Computed values

amorphous In-Ga-Zn oxide (In:Ga:Zn = 1:4:1), O atom (bonded to 1 In, 2 Ga and 1 Zn; 3.99 Å from the defect) at an O vacancy (charge 0; the missing O was bonded to 3 In and 1 Ga; nearest metals Ga at 1.6 Å, In at 1.8 Å, In at 2.6 Å, In at 2.7 Å and Ga at 3.2 Å) by LAK on r2SCAN geometries (remark: such values missed their lab check; a learned potential made the glass) → nuclear quadrupole coupling constant C_Q of ¹⁷O 2.40 MHz
Zn$_{2}$SnO$_{4}$ (P$_{4122}$) with Ti at 1.5×10²¹ cm⁻³ on 6.25% of Zn sites, periodic array of neutral dopants, site beside 6 O, at the undoped r2SCAN lattice, site symmetry 2, no spin-orbit coupling by HSE06 on r2SCAN geometries (remark: not checked against measurements) → electron–dopant coupling strength (RMS matrix element × cell volume, Δk = 0.81 Å⁻¹, 1.69 eV from the CB edge) 13 eV Å³
pristine Mo(110), C atom (bonded to N and 3 C; one of 2 alike) of intact adsorbed Mo(NtBu)2(NMe2)2, coverage 0.65 per nm² by r2SCAN ΔSCF on r2SCAN+rVV10 geometries (remark: its lab check passed, but had no case like this; at best metastable, as a reacted form is lower) → BE(C 1s) relative to the Fermi edge with single-line experimental calibration 286.06 eV
bare Ru(0001), one impact of a neutral 50 eV Ar atom, incident along the normal, aimed at a point 0.1 Å from the middle of the widest gap between the top atoms, on a line that passes 1.46 Å from Ru at the top and 1.58 Å from Ru at the top, slab at 0 K by r2SCAN molecular dynamics (remark: one trajectory, not a mean) → final kinetic energy of the scattered Ar atom 5.07 eV, fraction of incident energy retained by the reflected Ar 10.1 %, θ$_{out}$ of reflected Ar w.r.t. the surface normal 2 °, total scattering angle of reflected Ar with respect to the incident beam direction 178 °